Calculated properties

## Cu4 Nb1 Rh1 (F$\bar{4}$3m, #216), V$_{Cu}$[0] center, supercell size: 24 atoms
DFT-PBEsol results
density of states within about 0.4 eV of the Fermi energy: 0.443 states/eV per atom

## delta-Sb2Te, Lu substituting for Sb (site 1 of 3), 1 in 24
rVV10 results
energy of substitution: -0.90 eV

## Cu4 Ga1 Pt1(11$\bar{2}$0) (P$\bar{3}$m1, #164), 6.2 Å thick layer
optB88-vdW results
remark: doubtful: it includes the strain energy of another functional's geometry
surface energy per unit area: 1.51 J m⁻²

## NbWS3Se (P3m1), P substituting for Se (site 1 of 2), 25% P
r²SCAN+rVV10 results
density of states within about 0.4 eV of the Fermi energy: 0.463 states/eV per atom